compound & symmetry & case & method & long-wavelength refractive index (IPA) & long-wavelength birefringence in the independent-particle approximation & experiment \\
\hline
gamma-Si3N4 & Fd-3m & gap: HSE06, wavelength: 589, thickness: 500 & r²SCAN with independent particles and HSE06's gap, at long wavelengths & 2.16 & 0.000 & Si3N4 (amorphous): refractive index 2.05 (298 K) \\
BaF$_4$O$_2$W & Cm, monoclinic & gap: HSE06, wavelength: 589, thickness: 500 & r²SCAN with independent particles and HSE06's gap, at long wavelengths & 1.72 & 0.192 & - \\
O$_9$P$_4$ & Pm, monoclinic & gap: own, wavelength: 589, thickness: 500 & r²SCAN with independent particles and r²SCAN's gap, at long wavelengths & 1.73 & 0.129 & - \\
Na4Si5O12 & Ima2 & gap: HSE06, wavelength: 250, thickness: 500 & r²SCAN+rVV10 with independent particles and HSE06's gap, at long wavelengths & 1.49 & 0.008 & - \\
Ba$_3$LuO$_9$Sb$_2$ & Immm, orthorhombic & gap: G0W0, wavelength: 311, thickness: 500 & r²SCAN with independent particles and G0W0's gap, at long wavelengths & 2.05 & 0.015 & - \\
Ca(N3)2 & Fddd & gap: own, wavelength: 589, thickness: 500 & r²SCAN with independent particles and r²SCAN's gap, at long wavelengths & 2.01 & 0.754 & - \\
I$_4$Na$_2$Sn & C2/m, monoclinic & gap: HSE06, wavelength: 589, thickness: 500 & r²SCAN with independent particles and HSE06's gap, at long wavelengths & 2.20 & 0.212 & - \\
B$_6$NbO$_{12}$Rb & R$\bar{3}$c, rhombohedral & gap: HSE06, wavelength: 196, thickness: 500 & r²SCAN+rVV10 with independent particles and HSE06's gap, at long wavelengths & 1.72 & 0.106 & - \\
AlCuTe$_2$ & I$\bar{4}$2d, tetragonal & gap: HSE06, wavelength: 800, thickness: 500 & r²SCAN with independent particles and HSE06's gap, at long wavelengths & 2.82 & 0.010 & refractive index 3.3 (chalcopyrite) \\
BrSSb & P2$_1$/m, monoclinic & gap: own, wavelength: 589, thickness: 500 & r²SCAN+D4 with independent particles and r²SCAN+D4's gap, at long wavelengths & 2.80 & 0.566 & - \\
Ag$_3$B$_6$IO$_{10}$ & R3m, rhombohedral & gap: HSE06, wavelength: 532, thickness: 500 & r²SCAN with independent particles and HSE06's gap, at long wavelengths & 1.85 & 0.081 & - \\
C$_2$CaN$_2$S$_2$ & C2/c, monoclinic & gap: own, wavelength: 589, thickness: 500 & r²SCAN with independent particles and r²SCAN's gap, at long wavelengths & 2.07 & 0.571 & - \\